DFT results

PBE0-D3(BJ) on r²SCAN+rVV10 geometries gives the reaction As-Se + HCl → As-Cl + H-Se of one molecule with one As-Se bond in amorphous As2Se3 (at one 2.42 Å bond picked for a low transition state, with the attacked As bonded to 3 Se, and the leaving Se to 2 As at an angle of 105° to the bond) (remark: barely checked against measurements; a learned potential made the glass; probably about 0.2 eV too low, to judge by coupled cluster on molecules; the attacked bond doesn't fully break) a barrier height ΔE‡ relative to the infinitely separated molecule and glass of 0.29 eV and a barrier to reaction from the molecule's energetically most favourable state beside the bond of 0.72 eV.
r²SCAN on r²SCAN+rVV10 geometries predicts that the reaction Si-O + H2 → Si-H + H-O of one molecule with one Si-O bond in amorphous phase of Zn₂SiO₄ (at one typical 1.61 Å bond of the attacked SiO4 unit, leaving O shared by 1 Si and 2 Zn, its other bonds at 118° and 148° to this one) (remark: barely checked against measurements; a learned potential made the glass; other bonds change too; probably about 0.2 eV too low, to judge by coupled cluster on molecules; the search is unsure in glasses with a metal; reducing the cations instead may be far more favourable; the highest of 2 saddles; the attacked bond doesn't fully break; a higher saddle may lie on the way) has a barrier height ΔE‡ relative to the infinitely separated molecule and glass of 1.98 eV and a barrier to reaction from the molecule's energetically most favourable state beside the bond of 1.97 eV.